First-principles data

At the DFT-PBEsol level, ZnTa$_{2}$O$_{6}$ (zinc tantalate) in C2 shows a bulk modulus of 109 GPa.

At the DFT (LDA) level, CaGe in Cmcm (+3% biaxial strain in the (001) plane) (remark: doubtful) shows a mean Fermi velocity of 3.805 10⁵ m/s.

According to DFT (r2SCAN), F$_{4}$Tl$_{2}$V in I4/mmm (+2.4% biaxial strain in the (001) plane) has a lattice constant a of 4.232 Å, a lattice constant c of 13.70 Å, a density of 7.252 g/cm³, a mean distance to the nearest neighbour of 2.271 Å, a shortest distance from V to its first shell of neighbours of 2.055 Å and a longest distance from V to its first shell of neighbours of 2.116 Å.

At the DFT (r2SCAN) level, B$_{2}$NP in Pmc2$_{1}$ shows a volume of 8.7 Å³/atom.

At the DD-r2SCANH level, C$_{4}$HgN$_{4}$S$_{4}$Zn in I$\bar{4}$ shows a theoretical smallest direct gap of 5.191 eV.

According to DFT-PBEsol, CoCu$_{4}$Ni in P2/m has a volume of 11.0 Å³/atom.

According to HLE17, AsIn$_{2}$P in P3m1 has a theoretical smallest direct gap of 0.294 eV.

At the DFT-PBEsol level, Cu$_{2}$NiPt in P4/mmm shows a resistivity at 300 K of 6.6 μΩ cm.

According to DFT (r2SCAN), CdIn$_{2}$Ti$_{2}$Zr in I4/mmm (on the lattice of ZrTi2ZnIn2) has a mean distance to the nearest neighbour of 2.955 Å and a mean distance from the Cd site to its 12 nearest neighbours of 2.991 Å.

At the hybrid DFT (HSE06) level, Bi$_{2}$Ca$_{8}$N$_{2}$SeTe in Amm2 shows a density of 4.448 g/cm³, a mean distance to the nearest neighbour of 2.642 Å, a lattice constant a of 6.768 Å, a lattice constant b of 6.752 Å, a lattice constant c of 15.90 Å and a mean distance from the Bi site to its 9 nearest neighbours of 3.334 Å.

According to SevenNet-0 (machine-learned potential), Cd6S5Se in P31m has a shear modulus (Hill average) of 13.53 GPa, a Young's modulus (Hill average) of 37.23 GPa, an elastic constant C11 of 68.43 GPa, an elastic constant C12 of 43.16 GPa, an elastic constant C13 of 36.42 GPa and an elastic constant C33 of 79.94 GPa.

At the hybrid DFT (HSE06) level, HfO$_{4}$Sn in Cmmm (at 2.5 GPa) shows a volume of 12.1 Å³/atom.